Calculated properties

a freestanding HfO2 membrane with (111) faces and 3 cation layers, derived from the monoclinic P21/c polymorph (49 Å² surface cell, 4 H2O added to each of the top and bottom faces) was studied in one-shot HSE06 on r2SCAN+rVV10 orbitals and geometries (remark: this method missed its lab check; sensitive to the arrangement of H; the k-mesh can miss a band edge), where its IP (bulk VBM, average of both sides) equals 7.02 eV.
a freestanding ZrO2 membrane with (110) faces and 8 cation layers, derived from the monoclinic P21/c polymorph (pristine surface, (1×2) cell) was studied in r2SCAN+rVV10 (remark: not checked against measurements; the k-mesh can miss a band edge), where its VBM depth below the mean vacuum level of the two faces equals 6.04 eV, its χ (mean of both faces) equals 1.85 eV and its calculated band gap (counting any surface states) equals 4.2 eV.
Within one-shot HSE06 on r2SCAN+rVV10 orbitals and geometries, a free-standing (011) film of 8 cation layers cut from monoclinic (P21/c) Hf0.5Zr0.5O2 (Hf and Zr in alternate planes, with 1 × (O replaced by NH) on each face per 38 Å² cell) (remark: this method missed its lab check; sensitive to the arrangement of H; the k-mesh can miss a band edge) is found to have an IP (bulk VBM, higher-vacuum-level side) of 7.11 eV and an IE from the bulk valence band edge (lower-E_vac face) of 7.07 eV.